1. Sr3CaAl8 (space group R3m), Ba substituting for Sr (next to 12 Al, 3 Ca and 1 Sr), 1 in 12: PBEsol density of states within about 0.4 eV of the Fermi energy 0.547 states/eV per atom